With DFT-PBEsol, we obtain for (Al, V) co-doped monoclinic ZrO2 (P21/c) with 9.38% Al and 9.38% V on the cation sites (stress-free, one quasi-random Zr26Al3V3O64 cell) (remark: not checked against measurements) a mean high-frequency relative permittivity of 5.46.

Calculations on the reaction Si3H8 → SiH2(SiH3)* + SiH3* on clean p(2×2)-reconstructed Si(100) surface with asymmetric dimers (1.18 nm² cell) with optB88-vdW//r2SCAN+rVV10 (remark: not checked against measurements) yield a reaction energy from the separated reactants to the adsorbed products of -2.72 eV.

Calculations on the aqueous cleavage of the Si-O bond of Si(OSiH3)F2-OSiH3 (a cluster model of SiO2) by HO2⁻ (keeping its O-O bond) (3 further explicit waters, etchant at 1 mol/L, associative path) with ωB97M-V/SMD//B3LYP-D4 (remark: this method missed its lab check) yield an electronic energy of the fourth transition structure (breaking of the Si–O bond) measured from the reactants at infinite separation of -72.3 kJ mol⁻¹ and an electronic energy of the post-reaction complex with respect to the separated reactants of -102.3 kJ mol⁻¹.

With DFT (LDA), we obtain for TiO2:Al (rutile, 2 Al_Ti + 1 V_O in 16 f.u.) (lowest arrangement found, (110) film clamped to the lattice of SnO2, space group P1, the ideal rutile cell's axes a ≤ b) (remark: the same calculation in r2SCAN+rVV10 missed its lab check; the rutile cell can't hold a distortion that may lower it; for one orientation of the dopants; the cell is polar, so this may be a frozen ferroelectric's response; r2SCAN+rVV10 missed a lab check of how strain shifts anatase's soft mode; undoped rutile TiO2 comes out much too soft) an ω_soft (E ∥ a) of 73 cm^-1, a b-axis soft-mode frequency of 73 cm^-1, an ω_soft (E ∥ c) of 30 cm^-1, a soft-mode dielectric strength normalised to the sum over all polar phonons (E ∥ a) of 0.16, a soft-mode share of the b-axis lattice permittivity of 0.25 and a fraction of the c-axis ionic permittivity due to the soft mode of 0.27.

Calculations on a Si vacancy near the interface of pseudomorphic Si0.75Ge0.25 on Si(001) (4.8 Å into the Si0.75Ge0.25 from interface 1, at a site bonded to 4 Si, Fermi level at the VBM of Si0.75Ge0.25, against Si) with DFT-r2SCAN (remark: one site in one model; the defect moves or rebonds away from this site; not checked against measurements) yield a defect formation energy in charge state +2 of 4.03 eV and a defect formation energy in charge state +1 of 3.78 eV.

Calculations on an O atom (bonded to 1 In and 2 Ga; 2.90 Å from the defect) at interstitial H (charge -1; as H on metal; nearest metals Zn at 1.8 Å, In at 1.9 Å, In at 2.8 Å, Ga at 2.8 Å and In at 3.1 Å) in amorphous InGaZnO4 with a low mass density of 5.24 g cm⁻³ with LAK on r2SCAN geometries (remark: such values missed their lab check; a learned potential made the glass; usually not the lowest form at this charge; the sign means little, as η is near 1) yield a ¹⁷O quadrupolar coupling constant C_Q of -5.61 MHz.

Calculations on molecular N2 trapped interstitially in an amorphous In/Ga/Zn oxide, In:Ga:Zn = 2:1:1 (at a site beside a void where it rests at charge 0 as an N2 molecule, with N bonded to no metal, and N bonded to no metal, Fermi level at the conduction band minimum, against N2 gas) with HSE06 (relaxed in HSE06) (remark: a learned potential made the glass; not checked against measurements; without dispersion; one site in one model) yield a formation energy in charge state 0 of 1.42 eV.

Calculations on eta-MgZn2 (space group P63/mmc) with DFT-r2SCAN yield a length of lattice vector a of 5.134 Å and a c of 8.415 Å. Experimentally, it has a = 5.18 Å (hP12).

Calculations on an unsupported 2-cation-layer Hf0.5Zr0.5O2 (-111) slab cleaved from the monoclinic P21/c phase (Hf and Zr in alternate planes, bare) with r2SCAN+rVV10 (remark: not checked against measurements; the k-mesh can miss a band edge) yield an electron affinity from the bulk band edge for the surface with the higher vacuum level of 2.78 eV and an E_ea relative to the bulk conduction-band edge (face with the lower vacuum energy) of 2.72 eV.

With DFT-r2SCAN, we obtain for an O atom (neighbours Ga at 1.81 Å (which has 3 O), Zn at 2.00 Å (5 O), Ga at 2.06 Å (5 O); 3.2 Å from the defect) at an O vacancy holding one H (charge 0; as H on metal; the missing O was bonded to 3 Ga; nearest metals Ga at 1.8 Å, Ga at 2.0 Å, Ga at 2.3 Å, In at 2.9 Å and Zn at 3.1 Å) in amorphous indium gallium zinc oxide with an atomic ratio of In:Ga:Zn = 1:4:1 (remark: not checked against measurements; a learned potential made the glass; the structure isn't a minimum in HSE06; this form is never the stable one in HSE06) an oxygen-17 isotropic hyperfine coupling (HFC) of -56.2 MHz, a smallest-magnitude principal value of the ¹⁷O hyperfine tensor of -37.5 MHz, a principal value of A(¹⁷O) with the second-largest magnitude of -37.7 MHz and a largest-magnitude principal component of the oxygen-17 hyperfine interaction of -93.4 MHz.

With rev-vdW-DF2 on r2SCAN+rVV10 geometries, we obtain for a single Ga atom on free-standing graphene with a 3-atom vacancy cluster (trivacancy) (remark: the same calculation in r2SCAN+rVV10 missed its lab check; the path didn't fully converge) an energy at the penetration transition state, referenced to the free atom of -3.04 eV and a transition-state energy for passing through the sheet, relative to an adatom on the pristine sheet of -2.02 eV.

With CCSD(T)//ωB97X-D3(BJ), we obtain for the gas-phase dissociative electron attachment e⁻ + TeH(SiMe3) → TeH⁻ + SiMe3 (remark: not checked against measurements) a thermodynamic energy threshold E_thr at 0 K of 0.88 eV.

With harmonic transition-state theory on RPBE//rev-vdW-DF2, we obtain for bond scission in SiIN(C(CH3)(NCH(CH3)2))(CH(CH3)2)* giving iPr-amd* + SiI* on NiSi(111) with mixed Ni/Si termination (iPr-amd: N,N'-diisopropylacetamidinate) (remark: the saddle has no imaginary mode on a rigid slab; the saddle is mainly another motion than the bond's breaking) a log10 of the reverse rate constant in s⁻¹ at 300 °C, per site at unit coverages of 1.2.

Calculations on an ordered monolayer of the sulfonic acid C4H10O3S (R-SO3H → RSO3* + H*, R = butyl, H* on a surface anion) on clean monoclinic WO3(001) (1.84 molecules per nm², 1 per cell) with rev-vdW-DF2 (remark: this kind of calculation missed its lab check; such tilts were far too large; protons moved, so the layer isn't quite the equation's product) yield a cant angle of the chains from the surface normal of 94 °.

With DFT-PBEsol, we obtain for zinc-blende BP (space group F-43m) an on-site IFC of B (isotropic) of 19.6 eV/Å².

Calculations on vacancy-mediated migration of nickel in Ta2N (ditantalum nitride) (space group P-31m) (on Ta's site, paired with a vacancy of Ta) with RPBE on r2SCAN geometries (remark: not checked against measurements; activation energies built on it missed their lab check) yield an E_m in the (001) plane of 3.04 eV and an E_m (3D), upper bound of 3.14 eV.

With HSE06 on r2SCAN geometries, we obtain for glide on (10-10) with slip vector 1/3[-12-10] in CdS (cadmium sulfide) (space group P63mc) (between atomic planes 2.42 Å apart, under 3% tensile strain along the plane's normal, counting the work against that constant stress) (remark: not checked against measurements) an unstable stacking-fault energy, relaxed only along the normal of 603 mJ/m².

With harmonic transition-state theory on optB88-vdW//rev-vdW-DF2, we obtain for dissociation of adsorbed cyclo[CCH(O)CH2CH2CHCHCH2CH2] into cyclo[CCH(O)CH2CH2CCHCH2CH2]* and H* on Ir(111) (remark: the same calculation in rev-vdW-DF2 missed its lab check on barriers) a log10 of the rate constant of the forward reaction in s⁻¹ at 200 °C of 13.0, a log10 of the rate constant of the forward reaction in s⁻¹ at 300 °C of 13.0, a log10 of the rate constant of the forward reaction in s⁻¹ at 400 °C of 13.1 and a log10 of the reverse rate constant in s⁻¹ at 300 °C, per site at unit coverages of 7.3.

Calculations on the metal with the most spin at interstitial H (charge 0; with a neutral H atom or a hole on O) in amorphous indium gallium zinc oxide with an atomic ratio of In:Ga:Zn = 1:2:1 with LAK on r2SCAN geometries (remark: a learned potential made the glass; the isotropic part lacks core polarization; such forms are almost never the stable ones; some sites aren't minima in HSE06; some sites ionize in HSE06) yield an isotropic ⁶⁷Zn hyperfine coupling (mean over 7 sites where that is Zn) of -30.0 MHz, an isotropic ⁶⁷Zn hyperfine coupling (lowest of 7 sites where that is Zn) of -53.0 MHz, an isotropic ⁶⁷Zn hyperfine coupling (highest of 7 sites where that is Zn) of 18.0 MHz and a scatter (1σ) of the isotropic ⁶⁷Zn hyperfine coupling (over 7 sites where that is Zn) of 25 MHz.

With HSE06 on r2SCAN geometries, we obtain for an H atom (neighbours Ga at 1.57 Å (which has 4 O); nearest O at 2.60 and 2.63 Å) at an O vacancy holding one H (charge -1; as H on metal; the missing O was bonded to 3 Ga; nearest metals Ga at 1.7 Å, Ga at 1.9 Å, Ga at 2.2 Å, Ga at 2.7 Å and Ga at 3.2 Å) in glassy Ga2O3 (remark: such values missed their lab check, which had only other elements; a learned potential made the glass; metals trap two of the electrons, and in HSE06 such forms are almost never as stable as charge +1) a nuclear quadrupole coupling constant C_Q of ²H of 0.078 MHz and an asymmetry parameter η of the electric field gradient tensor of 0.12.

Calculations on SiH2Cl adsorbed on Si-terminated tetragonal MoSi2(112) precovered with 4.0 N(CH3)2 per nm² (1.24 nm² cell) with optB88-vdW//rev-vdW-DF2 (remark: the same calculation in rev-vdW-DF2 missed its lab check on clean surfaces; an adsorbed state may be short-lived) yield a ΔE_ads relative to the clean surface (positive = weaker adsorption) of 0.41 eV.

Calculations on an adlayer of SiH3 on the Si-terminated (111) surface of CoSi2 (1.12 nm² cell) with RPBE//rev-vdW-DF2 (remark: not checked against measurements) yield an adsorbate formation energy averaged over the layer, 0.9 nm⁻², with chemical potentials set by SiH4(g) and H2(g) of -0.46 eV, an adsorbate formation energy averaged over the layer, 1.8 nm⁻², with chemical potentials set by SiH4(g) and H2(g) of -0.46 eV, an adsorbate formation energy averaged over the layer, 2.7 nm⁻², with chemical potentials set by SiH4(g) and H2(g) of -0.41 eV, an adsorbate formation energy averaged over the layer, 3.6 nm⁻², with chemical potentials set by SiH4(g) and H2(g) of -0.33 eV, an adsorbate formation energy averaged over the layer, 4.5 nm⁻², with chemical potentials set by SiH4(g) and H2(g) of -0.29 eV and an adsorbate formation energy averaged over the layer, 5.4 nm⁻², with chemical potentials set by SiH4(g) and H2(g) of -0.18 eV.

With ωB97M-V//ωB97X-D3(BJ), we obtain for the gas-phase dissociation ZrMeF2⁺ → ZrMeF⁺ + F (remark: not checked against measurements) a 0 K dissociation energy of 6.30 eV.

Calculations on the reaction Br* + H* → HBr(g) (recombinative desorption) at an atom of a step's edge and a top atom bonded to it (C-Br and Si-H) on otherwise hydrogen-terminated 4H-SiC(0001) surface with steps one bilayer high (2.62 nm² cell) with rev-vdW-DF2//r2SCAN+rVV10 (remark: r2SCAN+rVV10 missed its lab check on barriers; a spin crossing wasn't calculated; a structure isn't fully relaxed; its electronic state is in doubt) yield a forward activation energy of 2.20 eV.

With rev-vdW-DF2 with HSE06 band edges, we obtain for a lead-on-aluminum substitution (PbAl) in wurtzite aluminum nitride (with the pure elements as reservoirs) (remark: not checked against measurements) a midgap formation energy of 6.62 eV and a favoured charge state with the Fermi energy at the middle of the band gap of 1 e.

With DFT-r2SCAN, we obtain for an O atom (bonded to 2 In and 1 Zn; 3.96 Å from the defect) at an O vacancy holding one H (charge +1; as H on metal; the missing O was bonded to 2 In and 2 Zn; nearest metals Zn at 1.9 Å, In at 2.1 Å, In at 2.9 Å, Zn at 3.1 Å and Ga at 3.1 Å) in amorphous In-Ga-Zn oxide (In:Ga:Zn = 3:1:2) (remark: not checked against measurements; a learned potential made the glass; without the cell's charged background, about 0.2 eV higher per unit of positive charge; with the core hole its sign may differ) an initial-state O 1s core-level binding energy shift relative to the O average in the defect-free film of 0.09 eV and an O 1s binding energy shift without final-state effects, relative to the same atom in the absence of the defect of 0.28 eV.

Calculations on the reaction AlCl2* → AlCl* + Cl* on Al/Ni-terminated NiAl(110) with RPBE//rev-vdW-DF2 (remark: this method puts whole depositions too far uphill) yield a reaction energy with each species adsorbed separately of 0.50 eV.

Calculations on N adatom overlayer on Ru(10-15) (1.35 nm² cell) with RPBE//rev-vdW-DF2 (remark: the surface itself rearranges) yield a mean energy of formation per adsorbate from N2(g) at 14.8 per nm² of 0.31 eV, a mean energy of formation per adsorbate from N2(g) at 18.5 per nm² of 0.60 eV and a mean energy of formation per adsorbate from N2(g) at 19.2 per nm² of 0.67 eV.

With DFT-HSE06, we obtain for a manganese-on-zinc substitution (MnZn) in zincite (zinc oxide) (charge +1, spin 2, about Cs symmetry, nucleus: Zn with 4 O at 1.95 to 2.00 Å, 3.32 Å from the atom with the most spin, mean of 2 alike) a ⁶⁷Zn quadrupolar coupling constant C_Q of 11.1 MHz, a η_Q of 0.31, a N↑ − N↓ in the atom's Voronoi cell of 0.007 electrons, a s-projected spin magnetization within the atom's PAW sphere of 0.002 electrons, a p-projected spin magnetization within the atom's PAW sphere of 0.003 electrons and a d contribution to the site's PAW-sphere spin magnetisation of 0.002 electrons.

Calculations on an O atom (bonded to 2 Ga and 1 Zn at 1.83 to 1.98 Å) in amorphous indium gallium zinc oxide with an atomic ratio of In:Ga:Zn = 1:3:2 (defect-free, quenched sample 2) with HSE06 on r2SCAN geometries (remark: such values missed their lab check; a learned potential made the glass) yield a ¹⁷O quadrupolar coupling constant C_Q of 4.09 MHz.

Calculations on OH⁻-induced splitting of SiF3-GeH3 (SiGe model cluster) at its Si–Ge bond under aqueous conditions (3 further explicit waters, etchant at 1 mol/L, associative path) with ωB97M-V/C-PCM//B3LYP-D4 (remark: this method missed its lab check; ωB97M-V's barriers for Ge and SiGe are far above those from measured etch rates) yield a Δ‡G at 25 °C (greatest increase from the reactants or any preceding local minimum) of 45.7 kJ mol⁻¹ and a log10(k_Eyring/s⁻¹) per bond at 25 °C with 1 mol/L etchant of 4.8.

Calculations on the reaction chain-C6* → CCCC* + C2* on Al-terminated γ-TiAl(110) (chain-C6: a chain of bare carbon atoms) with RPBE//rev-vdW-DF2 (remark: not checked against measurements) yield a reaction energy with each species adsorbed separately of 0.62 eV.